DFT results

When a (010) slab of CaH₂PbO₂Br₂ in Cm, No. 8 (d_slab = 9.7 Å) is calculated with DFT (PBEsol) (remark: doubtful: the cell isn't fully relaxed), the ionization potential is 5.73 eV.

We ran DFT-LDA on Ni substituting for Au in BaAuCu in P-6m2 (1 in 8) (remark: doubtful: it includes the strain energy of another functional's geometry) and found that its substitution energy is 1.62 eV.

We ran HSE06 hybrid DFT on a (001) slab of rubidium in I4/mmm, No. 139 (d_slab = 10.7 Å) (remark: doubtful: it includes the strain energy of another functional's geometry) and found that its surface energy is 0.09 J/m².

When a neutral Ir vacancy defect (v_Ir) (site 3 of 3) in Ir₃Rh in C2/m, No. 12 (32-site supercell) is calculated with r2SCAN meta-GGA, the density of states within about 0.4 eV of the Fermi level is 1.036 states/eV per atom.

When a (001) slab of platinum disulfide in Fd3̄m, No. 227 (d_slab = 7.5 Å) is calculated with r2SCAN meta-GGA, the mean distance to the nearest neighbour is 2.332 Å, the distance between the film's outermost nuclei is 4.868 Å and the shortest distance between two atoms is 2.290 Å.

We ran r2SCAN meta-GGA on a (110) slab of Ru₂AuAl₃ in P4/mmm, No. 123 (d_slab = 10.9 Å) and found that its work function is 4.79 eV.

We ran DFT (PBEsol) on a (100) slab of Sc₅SeS₅ in C2/m, No. 12 (d_slab = 16.4 Å) and found that its work function is 3.56 eV.

When Sc3InN4 in I4/mmm is calculated with PET-OMAD-S (machine-learned potential), the volume is 11.5 Å³ per atom.

When KMnCO₃F in P6̄c2, No. 188 is calculated with PBE0 (remark: not the ground state), the calculated widest gap near the Fermi level is 5.219 eV, the calculated gap between filled and empty levels is 5.219 eV and the largest spin moment on one atom is 4.411 μB.

We ran HISS+SOC on a (112̄0) slab of K₂PbSnAs₂ in P3m1, No. 156 (d_slab = 6.3 Å) and found that its calculated band gap is 0.93 eV.

When a (100) slab of ordered Ga₀.₅Al₀.₅Sb in Pmn2₁, No. 31 (d_slab = 13.0 Å) is calculated with HSEsol+SOC, the calculated smallest direct gap is 1.483 eV.

We ran r2SCAN meta-GGA on Zr substituting for Sc in YScRhNi in F-43m (1 in 8) and found that its density of states within about 0.4 eV of the Fermi level is 0.612 states/eV per atom.

We ran PET-MAD-S 1.6 (machine-learned potential) on Cd₃Hg₂Se₂S₃ in Imm2, No. 44 and found that its volume is 27.0 Å³ per atom.

We ran HISS on a neutral Se-on-Co antisite defect (Se_Co) (4-fold site) in Co₅Se₈ in I4̄m2, No. 119 (26-site supercell) and found that its density of states within about 0.4 eV of the Fermi level is 0.203 states/eV per atom.

When a (101̄0) slab of Pt₃Cu in R3̄m, No. 166 (d_slab = 6.3 Å) is calculated with DFT (PBEsol), the density of states within about 0.2 eV of the Fermi level is 1.356 states/eV per atom.

When a (112̄0) slab of Y₂PtAs₂ in P6₃mc, No. 186 (d_slab = 8.5 Å) is calculated with r2SCAN meta-GGA (remark: doubtful), the electron affinity is 3.59 eV.

We ran DFT (PBEsol) on BaLaNO in R3m, No. 160 and found that its lowest optical phonon at the zone centre (negative if imaginary) is 52.32 cm⁻¹.

We ran r2SCAN meta-GGA on a Ga atom occupying a Ge lattice site (Ga_Ge) in SrAl₂Ge₂O₈ in P3̄, No. 147 (x_Ga = 12.5%) and found that its lattice constant a is 5.312 Å, its lattice constant c is 7.779 Å, its mean distance from the doped site to its 4 nearest neighbours is 1.836 Å and its change in volume per atom is 0.307 %.

We ran HSE12s on the (110) surface of Sr4Mg5La in P4/mmm (5.7 Å film) and found that its density of states within about 0.2 eV of the Fermi level is 0.845 states/eV per atom.

When In substituting for Si in LaZnSi in P63/mmc (1 in 12) is calculated with DFT (PBEsol), the substitution energy is 1.05 eV.

We ran HSE06+D3(BJ) on a Br atom occupying a S lattice site (Br_S) (site 4 of 7) in Hf₃TaS₇Se in P3m1, No. 156 (on 1 of 28 sublattice sites) (remark: doubtful: the average over energy may be far from the value at the Fermi level itself, and can even change the other way) and found that its density of states within about 0.4 eV of the Fermi level is 0.121 states/eV per atom.

We ran r2SCAN meta-GGA on Co₇Cu in R3̄m, No. 166 and found that its lattice constant a is 2.483 Å and its lattice constant c is 48.99 Å.

We ran SevenNet-l3i5 (machine-learned potential) on a (112̄0) slab of FePd₃ in R3̄m, No. 166 (d_slab = 5.4 Å) and found that its surface energy is 1.26 J/m².

When a substitutional Co atom (Co_Si) in diamond cubic silicon in Fd3̄m, No. 227 (on 1 of 32 sublattice sites) is calculated with WC, the calculated gap between filled and empty levels is 0.000 eV.